Simulation summary

AgGa2BiSe2 in I-4m2 was studied in r2SCAN+rVV10, where its density of states within about 0.2 eV of the Fermi level equals 0.076 states/eV per atom.
Within HISS, CuPt4Ta3 in Pmmm (on the lattice of Ta3Ru4Cu) is found to have a density of states within about 0.2 eV of the Fermi level of 0.490 states/eV per atom.
Within DFT (PBEsol), In4V2Hf in I4/mmm is found to have a density of states within about 0.2 eV of the Fermi level of 0.487 states/eV per atom.
PdLa2Mg2 in I4/mmm (on the lattice of Mg2Sc2Pd) was studied in HISS (remark: doubtful), where its density of states within about 0.2 eV of the Fermi level equals 0.688 states/eV per atom.
Within DFT (PBEsol), RhZnF6 in R-3 (+2.4% biaxial strain in the (0001) plane) is found to have a density of states within about 0.2 eV of the Fermi level of 0.847 states/eV per atom, a spin polarisation near the Fermi level of -95.48 %, a largest spin moment on one atom of 0.574 μB, an energy relative to the unstrained cell of 1.666 meV/atom and a mean in-plane stress, positive in tension of 0.829 GPa.
CuAuZr2 in Pmm2 was studied in DFT (PBEsol), where its density of states within about 0.2 eV of the Fermi level equals 1.030 states/eV per atom, its mean Fermi velocity equals 2.943 10⁵ m/s, its Drude plasma energy (mean over directions) equals 4.397 eV and its resistivity times mean free path, ρλ (mean over directions) equals 9.970 10⁻¹⁶ Ω m².
Al4PN2Sb in P-4m2 was studied in r2SCAN+SOC, where its density of states within about 0.2 eV of the Fermi level equals 0.198 states/eV per atom.
Within HSE06 hybrid DFT, TaNb5 in Cmmm is found to have a density of states within about 0.2 eV of the Fermi level of 1.203 states/eV per atom.
Within TPSS, TiRhCo2 in I4/mmm (at 4.5 GPa) is found to have a density of states within about 0.2 eV of the Fermi level of 1.120 states/eV per atom and a mean Fermi velocity of 2.328 10⁵ m/s.
ditantalum silicide (Ta2Si) in I4/mcm (+1.2% biaxial strain in the (110) plane) was studied in WC, where its density of states within about 0.2 eV of the Fermi level equals 0.564 states/eV per atom.
Within r2SCAN meta-GGA, ScZr5 in P-62m is found to have a density of states within about 0.2 eV of the Fermi level of 0.681 states/eV per atom.
Within SCAN, VGeAs in I4mm is found to have a density of states within about 0.2 eV of the Fermi level of 0.498 states/eV per atom and a mean Fermi velocity of 3.302 10⁵ m/s.
Within DFT (PBEsol), HfTaTi2N4 in Pmm2 (on the lattice of HfZrTi2N4) is found to have a density of states within about 0.2 eV of the Fermi level of 0.411 states/eV per atom.
AlCuPdIr in F-43m (-1% uniaxial strain along [110]) was studied in GAM, where its density of states within about 0.2 eV of the Fermi level equals 0.377 states/eV per atom, its mean Fermi velocity equals 5.346 10⁵ m/s, its energy relative to the unstrained cell equals 1.068 meV/atom and its uniaxial stress, positive in tension equals -2.335 GPa.
kotulskite (palladium monotelluride) in P6_3/mmc was studied in AM05, where its density of states within about 0.2 eV of the Fermi level equals 0.506 states/eV per atom and its mean Fermi velocity equals 5.919 10⁵ m/s.
Y3GaSe2 in Immm (+2% biaxial strain in the (001) plane) was studied in HSE06 hybrid DFT, where its density of states within about 0.2 eV of the Fermi level equals 0.170 states/eV per atom, its energy relative to the unstrained cell equals 8.083 meV/atom and its mean in-plane stress, positive in tension equals 2.575 GPa.